Computed values

Ge3Se5Sn3Te (P3m1), neutral Se_{i}, 36-atom cell, from the pure elements | AM05 (remark: doubtful: it includes the strain energy of another functional's geometry) | energy of formation 1.6 eV
HSe2Ta (R3m), neutral V_{Ta}, 28-atom cell, from the pure elements | r2SCAN+D3(BJ) (remark: doubtful) | energy of formation 8.1 eV
NbRu6Ti5 (Immm), neutral Ti_{Ru} (next to 1 Nb and 7 Ti), 24-atom cell, from the pure elements | PET-MAD-S 1.6 (machine-learned potential) | energy of formation 1.5 eV
Ga3La2Pd4Si (C222), neutral Si_{Ga} (4-fold site), 30-atom cell, from the pure elements | r2SCAN | energy of formation -0.1 eV
Ag2Pd9Pt (P4/mmm), neutral Ag_{Pd} (site 4 of 4), 24-atom cell, from the pure elements | HSE06 (remark: doubtful: it includes the strain energy of another functional's geometry) | energy of formation -0.2 eV
SrRh6SbAs3 (P-6m2), neutral Rh vacancy (4-fold site), 33-atom cell, from the pure elements | HSE06 (remark: doubtful: it includes the strain energy of another functional's geometry) | energy of formation 1.1 eV
Hf2N3Zr2 (P-1), neutral V_{N} (next to 2 Hf and 4 Zr), 28-atom cell, from the pure elements | HSE06 (remark: doubtful: it includes the strain energy of another functional's geometry) | energy of formation 3.6 eV
AlRuZr (P31m), neutral V_{Zr}, 27-atom cell, from the pure elements | HSE06 (remark: doubtful: it includes the strain energy of another functional's geometry) | energy of formation 4.1 eV